Computed values

GaTaCGe (space group P3m1, no. 156), on the lattice of GaVCGe / PBE / mean nearest-neighbour distance 2.162 Å / mean first-shell distance at the Ta site 2.021 Å
strontium titanium hafnium oxide (Sr3Ti2HfO9) (space group P4/mmm, no. 123), +2.25% biaxial strain in the (001) plane, other dimensions held / PBE / mean nearest-neighbour distance 2.169 Å / shortest O–X distance (X in the first shell) 1.932 Å / maximum first-shell bond length around oxygen 2.102 Å
TaMo3S5Te3 (space group Pm, no. 6), +2.4% uniaxial strain along [100], other dimensions held / r²SCAN+D3(BJ) / mean nearest-neighbour distance 2.501 Å / shortest S–X distance (X in the first shell) 2.390 Å / maximum first-shell bond length around sulfur 2.478 Å
indium orthoniobate (space group P2/c, no. 13), +1.8% shear strain between [001] and [010] / PBE / mean nearest-neighbour distance 1.967 Å / shortest O–X distance (X in the first shell) 1.894 Å / maximum first-shell bond length around oxygen 2.185 Å
FeSbAs (space group Pmn21, no. 31), +1% biaxial strain in the (001) plane, other dimensions held / PBE / mean nearest-neighbour distance 2.446 Å / shortest Fe–X distance (X in the first shell) 2.389 Å / maximum first-shell bond length around iron 2.607 Å
Y2CdSe4 (space group Fd-3m), on the lattice of Y2ZnSe4 / PBEsol / mean nearest-neighbour distance 2.627 Å / Cd-site bond length averaged over the 4 nearest neighbours 2.567 Å
indium aluminum arsenide (InAl3As4) (space group Pm, no. 6), on the lattice of GaAl3As4 / PBE / mean nearest-neighbour distance 2.458 Å / In-site bond length averaged over the 4 nearest neighbours 2.592 Å
Mg5Se2Te3 (space group C2/m, no. 12), +2.25% shear strain between [100] and [010] / PBE / mean nearest-neighbour distance 2.798 Å / shortest Mg–X distance (X in the first shell) 2.719 Å / maximum first-shell bond length around magnesium 3.059 Å